First-principles data

[r2SCAN+rVV10] clean Co(0001), surface Co atom (bonded to H and 9 Co, and to P of the adsorbate; 0.1 Å above the adsorbate-free surface's top heavy atom) beside intact adsorbed PH3, surface coverage 1.19 nm⁻² (remark: at best metastable, as a reacted form is lower): d_Co-H = 1.60 angstrom, min. Co-Co bond distance = 2.43 angstrom, maximum Co–Co bond length = 2.55 angstrom, Co–P bond length to the adsorbate = 2.20 angstrom